DFT results

| compound | symmetry | case | method | remark | result |
|---|---|---|---|---|---|
| Na$_2$TiCrS$_4$ | P2/m | - | GGA-PBEsol | doubtful | density of electronic states g(E) within roughly 0.2 eV on either side of the Fermi level 0.369 states/eV per atom; spin polarisation near the Fermi level -67.51 %; maximum local spin moment 2.535 μ_B |
| Pt$_2$B | P6$_3$/mmc | - | optPBE-vdW | - | density of electronic states g(E) within roughly 0.2 eV on either side of the Fermi level 0.579 states/eV per atom |
| Pt2AuZn3 | P4/mmm | at 1.5 GPa | r2SCAN+D3(BJ)-ATM | - | density of electronic states g(E) within roughly 0.2 eV on either side of the Fermi level 0.246 states/eV per atom |
| antiperovskite Mn$_3$PtN | Pm-3m | lattice fixed to that of Mn$_3$CuN | AM05 | - | density of electronic states g(E) within roughly 0.2 eV on either side of the Fermi level 0.822 states/eV per atom; spin polarisation near the Fermi level 39.14 %; maximum local spin moment 3.017 μ_B |
| SrAl | Cmcm | - | GGA-PBEsol | - | density of electronic states g(E) within roughly 0.2 eV on either side of the Fermi level 0.944 states/eV per atom; average Fermi velocity 3.049 10⁵ m/s; shear modulus (VRH average) 14.87 GPa; E$_{VRH}$ 38.26 GPa; ν$_H$ 0.287; polycrystalline longitudinal sound velocity 4.127 km/s |
| TaNbAgNi | P4mm | - | HSE | - | density of electronic states g(E) within roughly 0.2 eV on either side of the Fermi level 0.517 states/eV per atom; average Fermi velocity 3.621 10⁵ m/s |
| Ru2CuAl3 | Cmmm | at 7.5 GPa | r²SCAN | - | density of electronic states g(E) within roughly 0.2 eV on either side of the Fermi level 0.284 states/eV per atom |
| Ti$_2$Rh | I4/mmm | -3% axial strain in the [001] direction | AM05 | - | density of electronic states g(E) within roughly 0.2 eV on either side of the Fermi level 0.525 states/eV per atom; average Fermi velocity 3.829 10⁵ m/s; total energy per atom referenced to zero strain 8.375 meV atom⁻¹; uniaxial normal stress (compression negative) -6.081 GPa |
| TiTa$_2$C$_3$ | Immm | - | r²SCAN | - | density of electronic states g(E) within roughly 0.2 eV on either side of the Fermi level 0.290 states/eV per atom |
| VNb$_6$In | Pm-3 | - | WC | - | density of electronic states g(E) within roughly 0.2 eV on either side of the Fermi level 1.054 states/eV per atom |
| LaNiIn$_2$Si | Imm2 | lattice fixed to that of LaPdIn$_2$Si | HSE | - | density of electronic states g(E) within roughly 0.2 eV on either side of the Fermi level 0.214 states/eV per atom |
| Ti3S2Se4 | P3m1 | -0.5% biaxial strain in the (0001) plane | BEEF-vdW | - | density of electronic states g(E) within roughly 0.2 eV on either side of the Fermi level 0.295 states/eV per atom; total energy per atom referenced to zero strain 0.615 meV atom⁻¹; average of the two in-plane principal stresses (tension taken as positive) -0.610 GPa |
| AgLaZnIn$_2$ | I4mm | lattice fixed to that of MgLaZnIn$_2$ | HSE | - | density of electronic states g(E) within roughly 0.2 eV on either side of the Fermi level 0.443 states/eV per atom |
| Ba$_2$Ag | R-3m | - | OFR2 | - | density of electronic states g(E) within roughly 0.2 eV on either side of the Fermi level 1.074 states/eV per atom; average Fermi velocity 3.390 10⁵ m/s |
| Ti$_2$Ru$_3$Ga | P4/mmm | - | GGA-PBEsol | doubtful | density of electronic states g(E) within roughly 0.2 eV on either side of the Fermi level 0.455 states/eV per atom |
| La2PdCu3 | Pmm2 | - | r²SCAN | - | density of electronic states g(E) within roughly 0.2 eV on either side of the Fermi level 0.643 states/eV per atom; ħω_p (directional average) 4.446 eV; bulk resistivity × MFP, directional mean 12.84 10⁻¹⁶ Ω m² |
| YTiAu$_2$Ge$_2$ | P3m1 | - | r²SCAN | - | density of electronic states g(E) within roughly 0.2 eV on either side of the Fermi level 0.346 states/eV per atom; spin polarisation near the Fermi level 75.83 %; maximum local spin moment 1.009 μ_B |
| Y$_2$LaCu | P4mm | - | HSE | - | density of electronic states g(E) within roughly 0.2 eV on either side of the Fermi level 1.178 states/eV per atom; average Fermi velocity 2.697 10⁵ m/s |
| HfSe | P-6m2 | - | r²SCAN | - | density of electronic states g(E) within roughly 0.2 eV on either side of the Fermi level 0.072 states/eV per atom |
| TaHfMoRh | P4mm | lattice fixed to that of TaNbMoRh | SCAN | - | density of electronic states g(E) within roughly 0.2 eV on either side of the Fermi level 0.449 states/eV per atom |
| Y$_4$N$_3$ | Pm-3m | - | LAK | - | density of electronic states g(E) within roughly 0.2 eV on either side of the Fermi level 0.399 states/eV per atom |
| In$_3$SbP$_3$As | Amm2 | lattice fixed to that of In$_3$GaP$_3$As | GAM | - | density of electronic states g(E) within roughly 0.2 eV on either side of the Fermi level 0.296 states/eV per atom |
| HfNbRuZn | I4/mmm | - | DFT-LDA | - | density of electronic states g(E) within roughly 0.2 eV on either side of the Fermi level 0.718 states/eV per atom |
| Ni$_7$Ge | Fm-3m | +2.4% equibiaxial strain in (001) | MS1 | - | density of electronic states g(E) within roughly 0.2 eV on either side of the Fermi level 0.817 states/eV per atom; spin polarisation near the Fermi level -58.46 %; maximum local spin moment 0.938 μ_B |